Within PBE+D3(BJ), monoclinic ordered Hf0.5Zr0.5Cl4 (P2) is found to have an energy of mixing from HfCl4 and ZrCl4 in the P2/c structure of -0.110 meV/atom.